| crystal | theory | remark | ΔEv (film relative to the substrate) [eV] | ΔEc (film relative to the substrate) [eV] |
|---|---|---|---|---|
| PbFCl-type NdSF(001)/cubic Ge(100) | r²SCAN+rVV10 with HSE06 band edges | 4f levels left out | -2.47 | -1.09 |
| rhombohedral MnTiO3(10-14)/cubic Cs2SnCl6(110) | r²SCAN+rVV10 with HSE06 band edges | - | 2.11 | 1.54 |
| trigonal BaMg2Sb2(10-11)/trirutile ZnSb2O6(100) | r²SCAN+rVV10 with HSE06 band edges | - | 3.29 | 1.64 |
| tetragonal AgGaS2(101)/tetragonal InGaAs2(001) [zincblende (100)] | r²SCAN+rVV10 with HSE06 band edges | - | -1.27 | 0.442 |
| tetragonal Ca2ZnN2(001)/trigonal CaMg2N2(0001) | r²SCAN+rVV10 with HSE06 band edges | - | 0.0728 | -1.63 |
| P-62m CaP(10-10) on I-42d CuGaS2(101) | r²SCAN+rVV10 with HSE06 band edges | - | 0.229 | -0.928 |
| Fm-3m Li2O(111) on Fd-3m MgAl2O4(111) | r²SCAN+rVV10 with HSE06 band edges | - | 0.689 | 0.0864 |
| R-3c Al2O3(01-12) on Pnma SrCaSi(100), fit 2 | r²SCAN+rVV10 with HSE06 band edges | - | -4.60 | 2.75 |